DFT results

| Formula | Case | Method | Remark | Result |
|---|---|---|---|---|
| amorphous multicomponent oxide with In, Ga and Zn cations in a mole ratio of 2:1:2 | O atom (of a hydroxyl; neighbours In at 2.16 Å (which has 5 O), In at 2.22 Å (5 O), Zn at 2.33 Å (5 O); H at 0.981 Å; 0.98 Å from the defect) at two interstitial H from a split H2 (charge 0; as one H on metal and a hydroxyl; the metals nearest to either H are Zn at 1.6 Å, In at 2.7 Å, In at 2.8 Å, Zn at 2.8 Å and In at 3.1 Å) | HSE06 ΔSCF on r2SCAN geometries | a learned potential made the glass | core-level O 1s binding-energy shift (relative to its element's mean in the defect-free film) 1.34 eV |
| amorphous multicomponent oxide with In, Ga and Zn cations in a mole ratio of 2:1:3 | O atom (neighbours Ga at 1.92 Å (which has 4 O), In at 2.24 Å (5 O), In at 2.24 Å (6 O), In at 2.27 Å (6 O); 1.68 Å from the defect) at an O vacancy with one H 3.7 Å away (charge +1; as H on metal; the missing O was bonded to 3 In and 2 Zn; the metals nearest to the vacant site are Zn at 2.2 Å, In at 2.2 Å, In at 2.3 Å, In at 2.5 Å and Zn at 2.5 Å) | r2SCAN ΔSCF | not checked against measurements; a learned potential made the glass; without the cell's charged background, about 0.2 eV higher per unit of positive charge | core-level O 1s binding-energy shift (relative to its element's mean in the defect-free film) 0.11 eV |
| hydroxylated monoclinic HfO2(-111) surface (2.3 terminal OH/nm², 2.3 bridging OH/nm²) | O atom (in H2O2Zr; bonded to H and Zr) of the adsorbed product of the step O-H* + O-Zr(OH)3* → (O)2Zr(OH)2* + H2O (earlier: ZrCl4 binds at O-H and loses Cl as HCl, then H2O replaces the grafted group's Cl with OH, releasing HCl (three times)), adsorbed at a surface density of 0.76 × 10¹⁴ per cm² | r2SCAN ΔSCF on r2SCAN+rVV10 geometries | not checked against measurements; the product may have lower forms | core-level O 1s binding-energy shift (relative to O bonded to 2 H in gaseous H2O) -2.89 eV; initial-state part of the O 1s shift (relative to O bonded to 2 H in gaseous H2O) -0.02 eV; final-state (screening) part of the O 1s shift (relative to O bonded to 2 H in gaseous H2O) -2.87 eV |
| Al2O3 on 4H-SiC(0001) | O atom (bonded to 1 Si at 1.70 Å and 2 Al at 1.90 to 1.96 Å; 2.7 Å from the defect's centre; 0.8 Å into the amorphous Al2O3 from the interface at the Si face (0001) of 4H-SiC) at interstitial H (charge -1; 2.8 Å into the amorphous Al2O3 from the interface at the Si face (0001) of 4H-SiC) in a stack | r2SCAN ΔSCF on HSE06 geometries | atoms' shifts narrowly missed their lab check; one small model of the interface; includes a wider rearrangement of the stack; atoms move off their sites | core-level O 1s binding-energy shift (relative to the same atom without the defect) 1.28 eV |
| SiO2-covered 4H-SiC(1-100) | O atom (bonded to 1 H at 1.00 Å, 1 C at 1.52 Å and 1 Si at 1.84 Å; bonded to the added H; 1.1 Å into the amorphous SiO2 from the interface) at interstitial H (charge +1; 1.3 Å into the amorphous SiO2 from the interface) in a stack | HSE06 ΔSCF | atoms' shifts narrowly missed their lab check; one small model of the interface | core-level O 1s binding-energy shift (relative to the mean line inside the amorphous SiO2 without the defect) 2.75 eV |
| amorphous multicomponent oxide with In, Ga and Zn cations in a mole ratio of 2:3:1 | O atom (neighbours Ga at 1.86 Å (which has 4 O), In at 2.05 Å (5 O), Ga at 2.23 Å (5 O)), defect-free quenched configuration #6 | LAK ΔSCF on r2SCAN geometries | not checked against measurements; a learned potential made the glass | core-level O 1s binding-energy shift (relative to its element's mean in the defect-free film) 0.13 eV |
| hydroxylated hexagonal La2O3(0001), with 10.0 OH per nm² | surface O atom (bonded to H and 3 La; donating an H bond to F; 0.2 Å below the adsorbate-free surface's top heavy atom) beside reacted ClF3 (split into ClF2 (on La) and F (on La)), coverage 0.83 per nm² | HSE06 ΔSCF on r2SCAN+rVV10 geometries | its lab check passed, but had no case like this; one of several forms of this termination; the surface is metastable, as it has a lower form; the substrate's O line converged slowly; other products may be lower; a little less sure, as it converged slowly | core-level O 1s binding-energy shift (relative to the substrate's own line) 1.77 eV |
| a-Al2O3/a-InGaZn4O7 stack | O atom (bonded to 3 Al at 1.77 to 1.79 Å; 1.7 Å from the defect's centre; 3.7 Å into the amorphous Al2O3 from the interface) at an O vacancy with added H (charge +3; 3.7 Å into the amorphous Al2O3 from the interface) in a stack | HSE06 ΔSCF | atoms' shifts narrowly missed their lab check; one small model of the interface; includes a wider rearrangement of the stack; atoms move off their sites; the passivant doesn't stay bonded at the defect; a lower structure may be missing | core-level O 1s binding-energy shift (relative to the mean line inside the amorphous Al2O3 without the defect) 1.64 eV |